Calculated properties

At the PET-OMAD-S+D3(BJ) (machine-learned potential) level, the (100) surface of Al2BP2As (space group I-4m2) (7.3 Å film) shows a surface formation energy of 1.2 J/m^2.